Calculated properties

| Formula | Symmetry | Method | Result |
|---|---|---|---|
| V<sub>2</sub>Te<sub>2</sub>O<sub>9</sub> | Fdd2, orthorhombic | r2SCAN | V<sub>zz</sub>(V) -1.67 ×10²¹ V/m²; asymmetry parameter of the electric field gradient at V 0.36; magnitude of e²qQ/h at the V site 2.10 MHz; highest NQR transition frequency for V 0.445 MHz; V<sub>zz</sub>(Te) -48.7 ×10²¹ V/m²; asymmetry parameter of the electric field gradient at Te 0.29 |
| BaSc<sub>2</sub>F<sub>8</sub> | C2/m, monoclinic | r2SCAN | V<sub>zz</sub>(Ba) 1.55 ×10²¹ V/m²; asymmetry parameter of the electric field gradient at Ba 0.95; magnitude of e²qQ/h at the Ba site 8.84 MHz; highest NQR transition frequency for Ba 5.04 MHz; V<sub>zz</sub>(Sc) 1.28 ×10²¹ V/m²; asymmetry parameter of the electric field gradient at Sc 0.49 |
| K<sub>2</sub>RuO<sub>4</sub> | Pnma, orthorhombic | r2SCAN | V<sub>zz</sub>(Ru) 0.53 ×10²¹ V/m²; asymmetry parameter of the electric field gradient at Ru 0.48; magnitude of e²qQ/h at the Ru site 5.95 MHz; highest NQR transition frequency for Ru 1.71 MHz |
| LiTlRuCl<sub>6</sub> | P312, trigonal | r2SCAN+rVV10 | V<sub>zz</sub>(Ru) -20.2 ×10²¹ V/m²; asymmetry parameter of the electric field gradient at Ru 0.00; magnitude of e²qQ/h at the Ru site 225 MHz; highest NQR transition frequency for Ru 67.5 MHz; V<sub>zz</sub>(Cl) 17.4 ×10²¹ V/m²; asymmetry parameter of the electric field gradient at Cl 0.32 |
| AcMg2VN4 | Pmn21 | r2SCAN | V<sub>zz</sub>(Mg) -1.05 ×10²¹ V/m²; asymmetry parameter of the electric field gradient at Mg 0.90; magnitude of e²qQ/h at the Mg site 5.06 MHz; highest NQR transition frequency for Mg 1.36 MHz; V<sub>zz</sub>(Ac) 23.4 ×10²¹ V/m²; asymmetry parameter of the electric field gradient at Ac 0.40 |
| K<sub>3</sub>HgZn<sub>2</sub>F<sub>9</sub> | P-3m1, trigonal | r2SCAN | V<sub>zz</sub>(Zn) 0.33 ×10²¹ V/m²; asymmetry parameter of the electric field gradient at Zn 0.00; magnitude of e²qQ/h at the Zn site 0.984 MHz; highest NQR transition frequency for Zn 0.295 MHz |
| Y2Mn2Ge2C | C2/m | r2SCAN | V<sub>zz</sub>(Y) -3.07 ×10²¹ V/m²; asymmetry parameter of the electric field gradient at Y 0.96; V<sub>zz</sub>(Mn) -5.26 ×10²¹ V/m²; asymmetry parameter of the electric field gradient at Mn 0.26; magnitude of e²qQ/h at the Mn site 42.0 MHz; highest NQR transition frequency for Mn 12.4 MHz |
| Rh<sub>3</sub>CuZn<sub>4</sub> | I4/mmm, tetragonal | r2SCAN | V<sub>zz</sub>(Cu) -0.72 ×10²¹ V/m²; asymmetry parameter of the electric field gradient at Cu 0.00; magnitude of e²qQ/h at the Cu site 3.84 MHz; highest NQR transition frequency for Cu 1.92 MHz; V<sub>zz</sub>(Zn) -1.41 ×10²¹ V/m²; asymmetry parameter of the electric field gradient at Zn 0.55 |
| LiYGe<sub>2</sub>O<sub>6</sub> | C2/c, monoclinic | r2SCAN | V<sub>zz</sub>(Ge) -7.18 ×10²¹ V/m²; asymmetry parameter of the electric field gradient at Ge 0.56; magnitude of e²qQ/h at the Ge site 34.0 MHz; highest NQR transition frequency for Ge 5.52 MHz |
| Sc<sub>4</sub>AuC<sub>2</sub>Bi | P-6m2, hexagonal | r2SCAN | V<sub>zz</sub>(C) 0.59 ×10²¹ V/m²; asymmetry parameter of the electric field gradient at C 0.00; V<sub>zz</sub>(Bi) -81.0 ×10²¹ V/m²; asymmetry parameter of the electric field gradient at Bi 0.00; magnitude of e²qQ/h at the Bi site 826 MHz; highest NQR transition frequency for Bi 138 MHz |
| C<sub>6</sub>H<sub>6</sub>CuN<sub>8</sub>O<sub>4</sub> | P2<sub>1</sub>/c, monoclinic | r2SCAN+rVV10 | V<sub>zz</sub>(Cu) -5.50 ×10²¹ V/m²; asymmetry parameter of the electric field gradient at Cu 0.52; magnitude of e²qQ/h at the Cu site 29.3 MHz; highest NQR transition frequency for Cu 15.3 MHz |
| Ta2CrB2 | P4/mbm | r2SCAN | V<sub>zz</sub>(Ta) 5.55 ×10²¹ V/m²; asymmetry parameter of the electric field gradient at Ta 0.12; magnitude of e²qQ/h at the Ta site 425 MHz; highest NQR transition frequency for Ta 91.0 MHz; V<sub>zz</sub>(Cr) 0.76 ×10²¹ V/m²; asymmetry parameter of the electric field gradient at Cr 0.00 |
| BaZn<sub>2</sub>Ga<sub>2</sub> | P4/nmm, tetragonal | r2SCAN | V<sub>zz</sub>(Ba) 3.41 ×10²¹ V/m²; asymmetry parameter of the electric field gradient at Ba 0.00; magnitude of e²qQ/h at the Ba site 19.4 MHz; highest NQR transition frequency for Ba 9.72 MHz |
| ScRu<sub>2</sub>Si | Cmcm, orthorhombic | r2SCAN | V<sub>zz</sub>(Sc) -1.05 ×10²¹ V/m²; asymmetry parameter of the electric field gradient at Sc 0.44; magnitude of e²qQ/h at the Sc site 5.59 MHz; highest NQR transition frequency for Sc 1.17 MHz; V<sub>zz</sub>(Ru) -4.47 ×10²¹ V/m²; asymmetry parameter of the electric field gradient at Ru 0.71 |
| Hf<sub>3</sub>Zr<sub>4</sub>Ti | Pmm2, orthorhombic | r2SCAN | V<sub>zz</sub>(Ti) -0.94 ×10²¹ V/m²; asymmetry parameter of the electric field gradient at Ti 0.22; magnitude of e²qQ/h at the Ti site 5.62 MHz; highest NQR transition frequency for Ti 1.20 MHz |
| TiPd<sub>4</sub>Cu<sub>5</sub> | P-1, triclinic | r2SCAN | V<sub>zz</sub>(Ti) 2.21 ×10²¹ V/m²; asymmetry parameter of the electric field gradient at Ti 0.23; magnitude of e²qQ/h at the Ti site 13.2 MHz; highest NQR transition frequency for Ti 2.82 MHz |
| CaBiTeO<sub>6</sub> | P-31c, trigonal | r2SCAN | V<sub>zz</sub>(Ca) 0.33 ×10²¹ V/m²; asymmetry parameter of the electric field gradient at Ca 0.00; magnitude of e²qQ/h at the Ca site 0.325 MHz; highest NQR transition frequency for Ca 0.070 MHz; V<sub>zz</sub>(Bi) 19.7 ×10²¹ V/m²; asymmetry parameter of the electric field gradient at Bi 0.00 |
| LuYCr<sub>2</sub>O<sub>8</sub> | F222, orthorhombic | r2SCAN+U | V<sub>zz</sub>(Lu) 6.27 ×10²¹ V/m²; asymmetry parameter of the electric field gradient at Lu 0.43; magnitude of e²qQ/h at the Lu site 529 MHz; highest NQR transition frequency for Lu 111 MHz; V<sub>zz</sub>(Y) 3.73 ×10²¹ V/m²; asymmetry parameter of the electric field gradient at Y 0.50 |
| CaRh<sub>6</sub>Sb<sub>3</sub>As | P-6m2, hexagonal | r2SCAN | V<sub>zz</sub>(Ca) -0.76 ×10²¹ V/m²; asymmetry parameter of the electric field gradient at Ca 0.00; magnitude of e²qQ/h at the Ca site 0.750 MHz; highest NQR transition frequency for Ca 0.161 MHz; V<sub>zz</sub>(Sb) 11.4 ×10²¹ V/m²; asymmetry parameter of the electric field gradient at Sb 0.99 |
| V<sub>2</sub>CoRh | P4/mmm, tetragonal | r2SCAN | V<sub>zz</sub>(V) 1.16 ×10²¹ V/m²; asymmetry parameter of the electric field gradient at V 0.04; magnitude of e²qQ/h at the V site 1.46 MHz; highest NQR transition frequency for V 0.312 MHz; V<sub>zz</sub>(Co) 2.14 ×10²¹ V/m²; asymmetry parameter of the electric field gradient at Co 0.00 |
| Ni<sub>12</sub>Ga<sub>3</sub>As | P4/mmm, tetragonal | r2SCAN | V<sub>zz</sub>(As) 2.28 ×10²¹ V/m²; asymmetry parameter of the electric field gradient at As 0.00; magnitude of e²qQ/h at the As site 17.1 MHz; highest NQR transition frequency for As 8.56 MHz |
| Cs3BSe3O12 | P21/c | r2SCAN | V<sub>zz</sub>(B) -0.55 ×10²¹ V/m²; asymmetry parameter of the electric field gradient at B 0.90; magnitude of e²qQ/h at the B site 0.544 MHz; highest NQR transition frequency for B 0.307 MHz |
| LaScMoO<sub>6</sub> | P312, trigonal | r2SCAN | V<sub>zz</sub>(O) 1.33 ×10²¹ V/m²; asymmetry parameter of the electric field gradient at O 0.67; magnitude of e²qQ/h at the O site 0.823 MHz; highest NQR transition frequency for O 0.230 MHz |
| Mg<sub>2</sub>Si<sub>2</sub>AsP<sub>3</sub> | C2, monoclinic | r2SCAN | V<sub>zz</sub>(As) -16.9 ×10²¹ V/m²; asymmetry parameter of the electric field gradient at As 0.87; magnitude of e²qQ/h at the As site 127 MHz; highest NQR transition frequency for As 71.0 MHz |
| Sr<sub>5</sub>In<sub>2</sub>Al<sub>3</sub>Sn | P-6m2, hexagonal | r2SCAN | V<sub>zz</sub>(In) -4.36 ×10²¹ V/m²; asymmetry parameter of the electric field gradient at In 0.00; magnitude of e²qQ/h at the In site 81.4 MHz; highest NQR transition frequency for In 13.6 MHz; V<sub>zz</sub>(Al) 0.65 ×10²¹ V/m²; asymmetry parameter of the electric field gradient at Al 0.27 |
| K<sub>6</sub>RhF<sub>12</sub> | P-1, triclinic | r2SCAN | V<sub>zz</sub>(Rh) -25.4 ×10²¹ V/m²; asymmetry parameter of the electric field gradient at Rh 0.07 |
| LaPd<sub>3</sub>Bi<sub>3</sub> | P6<sub>3</sub>/m, hexagonal | r2SCAN+rVV10 | V<sub>zz</sub>(La) -3.54 ×10²¹ V/m²; asymmetry parameter of the electric field gradient at La 0.00; magnitude of e²qQ/h at the La site 17.6 MHz; highest NQR transition frequency for La 3.78 MHz; V<sub>zz</sub>(Pd) 8.97 ×10²¹ V/m²; asymmetry parameter of the electric field gradient at Pd 0.30 |
| Ag<sub>2</sub>PbNpBr<sub>8</sub> | P-1, triclinic | r2SCAN+U | V<sub>zz</sub>(Ag) -6.50 ×10²¹ V/m²; asymmetry parameter of the electric field gradient at Ag 0.62; V<sub>zz</sub>(Pb) -19.4 ×10²¹ V/m²; asymmetry parameter of the electric field gradient at Pb 0.70 |
| Pt<sub>4</sub>B | Ccce, orthorhombic | r2SCAN | V<sub>zz</sub>(B) 1.38 ×10²¹ V/m²; asymmetry parameter of the electric field gradient at B 0.07; magnitude of e²qQ/h at the B site 1.36 MHz; highest NQR transition frequency for B 0.679 MHz |
| Ba12As5N2 | C2/m | r2SCAN+rVV10 | V<sub>zz</sub>(N) -0.69 ×10²¹ V/m²; asymmetry parameter of the electric field gradient at N 0.73; magnitude of e²qQ/h at the N site 0.340 MHz; highest NQR transition frequency for N 0.317 MHz |
| KLiScCl<sub>5</sub> | C2/c, monoclinic | r2SCAN+rVV10 | V<sub>zz</sub>(K) 2.11 ×10²¹ V/m²; asymmetry parameter of the electric field gradient at K 0.59; magnitude of e²qQ/h at the K site 3.08 MHz; highest NQR transition frequency for K 1.62 MHz; V<sub>zz</sub>(Li) 0.038 ×10²¹ V/m²; asymmetry parameter of the electric field gradient at Li 0.55 |
| YAg<sub>7</sub>Ga<sub>5</sub> | Imm2, orthorhombic | r2SCAN | V<sub>zz</sub>(Y) 0.73 ×10²¹ V/m²; asymmetry parameter of the electric field gradient at Y 0.08 |